Calculated properties

Q: What does r2SCAN give for Rb4Fe16GeTe19 (No. 5)?
A: The total magnetic moment per atom is 0.00 μB per atom.

Task: estimate the r2SCAN result for the thallium zirconium oxide Tl4ZrO4 (No. 2).
Answer: total magnetic moment per atom 0.00 μB per atom

Task: estimate the r2SCAN+rVV10 result for PbMgTeO6 (No. 163).
Answer: total magnetic moment per atom 0.00 μB per atom

Task: estimate the r2SCAN result for Ta3C2S2 (No. 156).
Answer: total magnetic moment per atom 0.00 μB per atom

Q: What does r2SCAN give for Ba8Nb8C7N8 (No. 115)?
A: The total magnetic moment per atom is 0.00 μB per atom.

Q: What does r2SCAN give for the potassium hafnium titanium nitride KHf2TiN4 (No. 6) (remark: the magnetic order is undecided)?
A: The total magnetic moment per atom is 0.00 μB per atom.

Q: What does r2SCAN give for InGaTeO6 (No. 150)?
A: The total magnetic moment per atom is 0.00 μB per atom.

Q: What does HSE06 give for Ti8Ge15WO48 (No. 1)?
A: The total magnetic moment per atom is 0.03 μB per atom.